Simulation summary

diamond-cubic germanium [#227], arsenic at an interstitial site, charge -1, no free-carrier scattering, 1e20 defects/cm³ | PBEsol (partly with r2SCAN force constants) + T-matrix and Boltzmann transport (remark: the same calculation in r2SCAN missed its lab check on dopants that give free carriers; from a small supercell, whose images affect the defect strongly; the host's gap nearly or wholly closes in this functional) | lattice thermal conductivity κ_L at 300 K with the defect modeled as a massless force-constant perturbation 24.8 W/m·K
zinc-blende AlAs [F-43m], interstitial Ni, neutral, 1e20 defects/cm³ | HSE06 (partly with r2SCAN force constants) + T-matrix and Boltzmann transport (remark: the same calculation in r2SCAN missed its lab check; rough, as an atom is too loosely held to be harmonic) | lattice thermal conductivity κ_L at 300 K with the defect modeled as a massless force-constant perturbation 52.8 W/m·K
4H-carborundum, boron at an interstitial site, 4H polytype, charge +3, no free-carrier scattering, 1e20 defects/cm³, averaged over directions | r2SCAN + T-matrix and Boltzmann transport (remark: this method missed its lab check on dopants that give free carriers; the defect's scattering is probably a little low) | κ_L (300 K, boundary MFP 20 nm) 24.7 W/m·K | κ_L (300 K, boundary MFP 100 nm) 58.9 W/m·K | κ_L (300 K, boundary MFP 1000 nm) 144 W/m·K
periclase (magnesium monoxide), nitrogen substituting for oxygen, charge +1, 2 unpaired electrons, no free-carrier scattering, 1e20 defects/cm³ | HSE06 (partly with r2SCAN force constants) + T-matrix and Boltzmann transport (remark: the same calculation in r2SCAN missed its lab check on dopants that give free carriers; leaves out scattering by the defect's spin or reorientation) | lattice thermal conductivity κ_L at 300 K in the mass-only approximation for defect scattering 54.8 W/m·K
zincblende gallium monoarsenide, boron substituting for arsenic, charge -2, no free-carrier scattering, 1e20 defects/cm³ | HSE06 (partly with r2SCAN force constants) + T-matrix and Boltzmann transport (remark: the same calculation in r2SCAN missed its lab check on dopants that give free carriers; the defect's scattering is probably a little low) | κ_L (300 K, boundary MFP 20 nm) 5.93 W/m·K | κ_L (300 K, boundary MFP 100 nm) 12.5 W/m·K | κ_L (300 K, boundary MFP 1000 nm) 23.7 W/m·K
c-boron monoarsenide, silicon at an interstitial site, charge +2, no free-carrier scattering, 1e20 defects/cm³ | r2SCAN + T-matrix and Boltzmann transport (remark: this method missed its lab check on dopants that give free carriers) | lattice thermal conductivity κ_L at 300 K with the defect modeled as a massless force-constant perturbation 141 W/m·K
wurtzite AlN [P63mc], P on Al's site, charge -2, P relaxed off the site, no free-carrier scattering, 1e20 defects/cm³, averaged over directions | r2SCAN + T-matrix and Boltzmann transport (remark: this method missed its lab check on dopants that give free carriers; the defect's scattering is probably a little low) | κ_L (300 K, boundary MFP 20 nm) 24.3 W/m·K | κ_L (300 K, boundary MFP 100 nm) 43.9 W/m·K | κ_L (300 K, boundary MFP 1000 nm) 62.8 W/m·K
beta-Si3N4 [P63/m], Fe on Si's site, charge -1, 5 unpaired electrons, no free-carrier scattering, 1e20 defects/cm³, averaged over directions | HSE06 (partly with r2SCAN force constants) + T-matrix and Boltzmann transport (remark: the same calculation in r2SCAN missed its lab check on dopants that give free carriers; the defect's scattering is probably a little low; leaves out scattering by the defect's spin or reorientation; this method makes the pure crystal's conductivity far too high) | lattice thermal conductivity at 300 K with defect scattering from force-constant changes only 123 W/m·K
alpha-gallium sesquioxide [#167], germanium substituting for gallium, charge +1, no free-carrier scattering, averaged over directions | PBEsol (partly with r2SCAN force constants) + T-matrix and Boltzmann transport (remark: the same calculation in r2SCAN missed its lab check on dopants that give free carriers; the defect's scattering is probably a little low) | lattice thermal conductivity κ_L (300 K, 1e17 defects/cm³) 15.3 W/m·K | lattice thermal conductivity at 300 K for a defect concentration of 1 × 10¹⁸ cm⁻³ 15.2 W/m·K | lattice thermal conductivity at 300 K for a defect concentration of 1 × 10¹⁹ cm⁻³ 15.2 W/m·K | lattice thermal conductivity (LTC) with 1 × 10^20 defects/cm^3 at T = 300 K 15.0 W/m·K | κ_ph (T = 300 K, n_def = 1 × 10²¹ cm⁻³) 13.5 W/m·K
wurtzite gallium mononitride, nickel substituting for gallium, neutral, 3 unpaired electrons, 1e20 defects/cm³, averaged over directions | r2SCAN + T-matrix and Boltzmann transport (remark: this method missed its lab check; leaves out scattering by the defect's spin or reorientation) | lattice thermal conductivity κ_L at 300 K in the mass-only approximation for defect scattering 228 W/m·K | lattice thermal conductivity at 300 K with defect scattering from force-constant changes only 210 W/m·K
alpha-aluminum(III) oxide [#167], calcium substituting for aluminum, charge -1, no free-carrier scattering, 1e20 defects/cm³ | r2SCAN + T-matrix and Boltzmann transport (remark: this method missed its lab check on dopants that give free carriers; the defect's scattering is probably a little low) | in-plane (⊥ c) lattice thermal conductivity at 300 K 31.6 W/m·K | phonon thermal conductivity parallel to the c-axis at T = 300 K 31.6 W/m·K
zincblende Ge0.5Si0.5 [#216], tantalum substituting for germanium, ordered model, charge -1, 2 unpaired electrons, no free-carrier scattering | PBEsol (partly with r2SCAN force constants) + T-matrix and Boltzmann transport (remark: the same calculation in r2SCAN missed its lab check on dopants that give free carriers; leaves out scattering by the defect's spin or reorientation; from a small supercell, whose images affect the defect strongly; the real, disordered material conducts heat much less well) | lattice thermal conductivity κ_L (300 K, 1e17 defects/cm³) 107 W/m·K | lattice thermal conductivity at 300 K for a defect concentration of 1 × 10¹⁸ cm⁻³ 97.9 W/m·K | lattice thermal conductivity at 300 K for a defect concentration of 1 × 10¹⁹ cm⁻³ 70.8 W/m·K | lattice thermal conductivity (LTC) with 1 × 10^20 defects/cm^3 at T = 300 K 34.6 W/m·K | κ_ph (T = 300 K, n_def = 1 × 10²¹ cm⁻³) 12.1 W/m·K